Ba2InO3F (space group #129), O vacancy, Wyckoff position 4f (0.75, 0.25, 0.26) / r2SCAN with HSE06 band edges (remark: further charges may be stable) / emission width at 300 K (hole capture at charge +1) 0.60 eV